Simulation summary

* amorphous HfO₂ with 6.7 OH/nm², butanoic acid adsorbed, surface cell area 1.19 nm²: ωB97M-V//r²SCAN+rVV10 (remark: not checked against measurements; one patch of a glass that a learned potential made) adsorption energy of the intact molecule, negative when bound -1.61 eV
* clean Cu(111), tetrakis(dimethylamido)hafnium adsorbed on a full inhibitor layer of 1,3-dimethylimidazol-2-ylidene (bound by IMe → C5H7N2* + ½ H2; 3.4 per nm²), surface cell area 1.48 nm²: r²SCAN+rVV10 (remark: not checked against measurements) adsorption energy of the intact molecule, negative when bound -0.77 eV
* amorphous Al₂O₃ with 7.2 OH/nm², AsH3 adsorbed, surface cell area 1.11 nm²: r²SCAN+rVV10 (remark: not checked against measurements; one patch of a glass that a learned potential made; the slab has a lower form) adsorption energy of the intact molecule, negative when bound -0.40 eV
* amorphous SiO2 with 4.1 OH per nm², tricarbonyl(trimethylenemethane)ruthenium adsorbed on a full inhibitor layer of trimethoxy(phenyl)silane (bound by SiPh(OMe)3 + H* → SiC8H11O2* + CH4O; 2.1 per nm²), less one molecule per cell,, 1.45 nm² cell: optB88-vdW//r²SCAN+rVV10 (remark: not checked against measurements; one patch of a glass that a learned potential made; the reference layer relaxed to a lower form; the slab has a lower form) adsorption energy of the intact molecule, negative when bound -0.99 eV
* bare TiN(100) surface, tetrakis(dimethylamido)hafnium adsorbed on a full inhibitor layer of acetic acid (bound by AcOH → C2H3O2* + ½ H2; 5.6 per nm²), surface cell area 1.78 nm²: rev-vdW-DF2//r²SCAN+rVV10 (remark: not checked against measurements; its electronic state is in doubt) adsorption energy of the intact molecule, negative when bound -0.42 eV
* clean Ru(0001), tetrakis(ethylmethylamido)hafnium adsorbed, surface cell area 1.01 nm²: optB88-vdW//r²SCAN+rVV10 (remark: not checked against measurements; crowded by its periodic images) adsorption energy of the intact molecule, negative when bound -3.10 eV
* non-crystalline Si₃N₄ with 4.3 surface NH₂ and 4.3 surface NH per square nanometer, tricarbonyl(trimethylenemethane)ruthenium adsorbed on a full inhibitor layer of acetylacetone (enol) (bound by Hacac + NH2* → C5H7O2* + NH3; 3.4 per nm²), surface cell area 1.16 nm²: optB88-vdW//r²SCAN+rVV10 (remark: not checked against measurements; one patch of a glass that a learned potential made; the slab has a lower form) adsorption energy of the intact molecule, negative when bound -0.64 eV
* amorphous MoO₃ with 4.1 OH/nm² (model of the native oxide on Mo), HfCl4 adsorbed on a full inhibitor layer of butanethiol (bound by BuSH + OH* → C4H9S* + H2O; 4.1 per nm²), less one molecule per cell,, surface cell area 1.46 nm²: optB88-vdW//r²SCAN+rVV10 (remark: not checked against measurements; one patch of a glass that a learned potential made) adsorption energy of the intact molecule, negative when bound -1.35 eV
* bare W(110), tetrakis(dimethylamido)hafnium adsorbed on a full inhibitor layer of chlorotrimethylsilane (bound by SiMe3Cl → SiC3H9* + Cl*; 2.0 per nm²), less one molecule per cell,, 1.48 nm² cell: r²SCAN+rVV10 (remark: not checked against measurements; the inhibitors move aside, over an unknown barrier) adsorption energy of the intact molecule, negative when bound -2.42 eV
* amorphous Ta2O5 with 4.7 OH per nm², tetraisopropoxohafnium adsorbed, 1.27 nm² cell: HSE06-D3(BJ)//r²SCAN+rVV10 (remark: not checked against measurements; one patch of a glass that a learned potential made; the adsorbed molecule has a nearly broken bond; the slab has a lower form) adsorption energy of the intact molecule, negative when bound -2.86 eV
* bare Mo(110), Mo(CO)6 adsorbed on a full inhibitor layer of butanal (bound by butanal → C4H7O* + ½ H2; 5.9 per nm²), less one molecule per cell,, 1.54 nm² cell: r²SCAN+rVV10 (remark: not checked against measurements) adsorption energy of the intact molecule, negative when bound -0.44 eV
* OH-covered Cu₂O(100) (5.6 bridging OH per nm²), a model for native Cu oxide, WF6 adsorbed, surface cell area 1.43 nm²: r²SCAN+rVV10 (remark: not checked against measurements) adsorption energy of the intact molecule, negative when bound -0.84 eV
* OH-terminated 4H-SiC(0001) (one OH per surface Si atom), tricarbonyl(trimethylenemethane)ruthenium adsorbed, surface cell area 0.98 nm²: r²SCAN+rVV10 (remark: not checked against measurements; on the hexagonally stacked one of this polytype's two terraces) adsorption energy of the intact molecule, negative when bound -0.50 eV
* amorphous TiO₂ with 4.1 OH/nm², bis(acetylacetonato)dioxomolybdenum adsorbed, surface cell area 1.46 nm²: optB88-vdW//r²SCAN+rVV10 (remark: not checked against measurements; a lower, reacted state exists; one patch of a glass that a learned potential made) adsorption energy of the intact molecule, negative when bound -1.87 eV
* hydroxylated m-ZrO₂(1̄11), bridging OH coverage 4.5 nm⁻², Mo(CO)6 adsorbed, surface cell area 1.33 nm²: optB88-vdW//r²SCAN+rVV10 (remark: not checked against measurements) adsorption energy of the intact molecule, negative when bound -0.73 eV
* Si(100)-(2×1):H with one H per dimer atom, MoO2Cl2 adsorbed on a full inhibitor layer of butylphosphonic acid (bound by BuPO3H2 + H* → PC4H10O3* + H2; 5.1 per nm²), less one molecule per cell,, surface cell area 1.18 nm²: HSE06-D3(BJ)//r²SCAN+rVV10 (remark: not checked against measurements; includes a rearrangement of the surface) adsorption energy of the intact molecule, negative when bound -0.97 eV